Computed values

r²SCAN+rVV10 run on hydroxylated (101) face of α-cristobalite SiO2 with 4.9 OH nm⁻² present as single silanols, band of the Si-O stretch of OH bonded to Si (mixed with the symmetric N-C stretch of CH3 bonded to N; the higher in wavenumber of 2 such; 2 modes per cell) at the reacting site after the step O-H* + Mo(NMe2)4 → O-Mo(NMe2)3* + HNMe2, 1.6 nm² cell (remark: the product may have lower forms) finished: average bond length for the stretching mode = 1.615 angstrom, longitudinal Cartesian force constant between the bonded atoms = 27.1 eV/Å², relative contribution of the named vibration to the band = 42 %